r2SCAN predicts that hexagonal SrIr₃B₂ (No. 191) has a surface energy γ of the lowest-energy face in its most stable termination at the boron-rich limit of 1.70 J/m².
r2SCAN predicts that tetragonal Mo₃B₂ (No. 127) has a surface energy γ of the lowest-energy face in its most stable termination at the boron-rich limit of 2.82 J/m² and a B-rich-limit work function ϕ of the energetically favoured termination of the easiest-to-form face of 4.69 eV.